DFT results

amorphous In-Zn oxide (In:Zn = 1:3), O atom (bonded to 2 In and 2 Zn; 3.24 Å from the defect) at an O vacancy holding two H (charge +2; as one H on metal and a hydroxyl; the missing O was bonded to 3 In and 1 Zn; nearest metals Zn at 1.7 Å, In at 2.0 Å, In at 2.6 Å, In at 3.0 Å and In at 3.6 Å); LAK on r²SCAN geometries (remark: such values missed their lab check; a learned potential made the glass; the sign means little, as η is near 1); quadrupole coupling C_Q of ¹⁷O -1.94 MHz
glassy Ga2O3, O atom (bonded to 3 Ga; 2.77 Å from the defect) at interstitial H (charge -1; as H on metal; nearest metals Ga at 1.6 Å, Ga at 2.0 Å, Ga at 3.1 Å, Ga at 3.6 Å and Ga at 3.6 Å); HSE06 on r²SCAN geometries (remark: such values missed their lab check; a learned potential made the glass; usually not the lowest form at this charge); quadrupole coupling C_Q of ¹⁷O 6.55 MHz
InGaZnO4 (amorphous, low density, 5.53 g/cm³), O atom (bonded to 1 In, 1 Ga and 1 Zn; 3.35 Å from the defect) at an O vacancy (charge +2; the missing O was bonded to 1 In, 1 Ga and 2 Zn; nearest metals Zn at 1.5 Å, Ga at 2.3 Å, In at 2.4 Å, Ga at 3.2 Å and Zn at 3.3 Å); LAK on r²SCAN geometries (remark: such values missed their lab check; a learned potential made the glass); quadrupole coupling C_Q of ¹⁷O 3.93 MHz
amorphous mixed oxide of indium, gallium and zinc in the atomic proportions 1:3:6, O atom (bonded to 4 Zn at 1.95 to 2.02 Å), no defects, quench #5; LAK on r²SCAN geometries (remark: such values missed their lab check; a learned potential made the glass); quadrupole coupling C_Q of ¹⁷O -0.93 MHz